Computed values

| Formula | Space group | Functional | Result | measured |
|---|---|---|---|---|
| NdTh8 | I4/mmm | r²SCAN | density 11.45 g/cm³; energy above competing phases 24 meV/atom; states at Fermi level 1.18 per eV per atom | - |
| Hf₅AgBi₃ | P6₃/mcm | r²SCAN | density 13.74 g/cm³; energy above competing phases 51 meV/atom; cohesive energy 4.81 eV/atom; states at Fermi level 0.41 per eV per atom | - |
| Sc₂HfN₂ | R-3m | r²SCAN | density 6.95 g/cm³; cohesive energy 6.48 eV/atom; states at Fermi level 0.369 per eV per atom | - |
| MgInF5 | C2/c | r2SCAN+rVV10 | density 4.29 g/cm³; energy above competing phases 27 meV/atom; cohesive energy 4.53 eV/atom | - |
| Cd₂PtO₄ | Pbam | r²SCAN | density 9.37 g/cm³; energy above competing phases -22 meV/atom; cohesive energy 3.80 eV/atom | - |
| RbScO2 | R-3m | r²SCAN | density 4.60 g/cm³; energy above competing phases -22 meV/atom; cohesive energy 5.53 eV/atom | - |
| Hf3SiO8 | I-42m | r²SCAN | density 9.07 g/cm³; energy above competing phases 58 meV/atom; cohesive energy 7.44 eV/atom | - |
| InGaTeS2 | Cmc21 | r2SCAN+rVV10 | density 4.91 g/cm³; energy above competing phases 25 meV/atom; cohesive energy 3.52 eV/atom | - |
| Zr5Te4 | I4/m | r2SCAN+rVV10 | density 7.12 g/cm³; energy above competing phases -7 meV/atom; cohesive energy 5.42 eV/atom; states at Fermi level 0.62 per eV per atom | - |
| Na₈As₂Te | Immm | r²SCAN | density 2.82 g/cm³; energy above competing phases 25 meV/atom; cohesive energy 2.19 eV/atom | - |
| SrCa(CO3)2 | Pmc21 | r²SCAN | density 3.41 g/cm³; energy above competing phases 7 meV/atom; cohesive energy 6.06 eV/atom | - |
| Fe₉ZnGe₂ | P-3m1 | r²SCAN | density 8.21 g/cm³; energy above competing phases 73 meV/atom; cohesive energy 4.26 eV/atom; states at Fermi level 0.86 per eV per atom | - |
| V₇O₁₃ | P1 | r2SCAN+U | density 4.65 g/cm³; energy above competing phases 0 meV/atom | - |
| Sr₃P₄ | Fdd2 | r2SCAN+rVV10 | density 3.56 g/cm³; energy above competing phases -21 meV/atom; cohesive energy 4.02 eV/atom | - |
| ordered MgTe₀.₅Se₀.₅ | R3m | r2SCAN+rVV10 | density 3.58 g/cm³; energy above competing phases 38 meV/atom; cohesive energy 3.42 eV/atom | - |
| Si₂H₂S₃ | P-42₁c | r2SCAN+D4 | density 1.97 g/cm³; energy above competing phases -19 meV/atom | - |
| ZrNbSe₄ | P2/m | r2SCAN+rVV10 | density 5.86 g/cm³; energy above competing phases 59 meV/atom; cohesive energy 5.16 eV/atom; states at Fermi level 0.41 per eV per atom | - |
| Ag₂In₂SeS₃ | C2 | r2SCAN+rVV10 | density 5.15 g/cm³; energy above competing phases 7 meV/atom; cohesive energy 3.48 eV/atom | - |
| CaSiTeO6 | P312 | SCAN | density 4.58 g/cm³ | - |
| Ru₂Si | Pnma | r²SCAN | density 9.81 g/cm³; energy above competing phases 39 meV/atom; cohesive energy 6.15 eV/atom; states at Fermi level 0.73 per eV per atom | density = 9.75 g/cm³ (orthorhombic) |
| RbAuTe | Pmma | r2SCAN+rVV10 | density 6.41 g/cm³; energy above competing phases -52 meV/atom; cohesive energy 3.12 eV/atom | - |
| Fe₃Pd₁₃ | Amm2 | r²SCAN | density 11.06 g/cm³; energy above competing phases 17 meV/atom; cohesive energy 4.33 eV/atom; states at Fermi level 0.61 per eV per atom | - |
| ZrAs₂ | Pnma | r2SCAN+rVV10 | density 7.01 g/cm³; energy above competing phases -93 meV/atom; cohesive energy 5.02 eV/atom; states at Fermi level 0.12 per eV per atom | - |
| K₂BaTa₂O₇ | I4/mmm | r²SCAN | density 6.48 g/cm³; energy above competing phases -33 meV/atom; cohesive energy 6.29 eV/atom | - |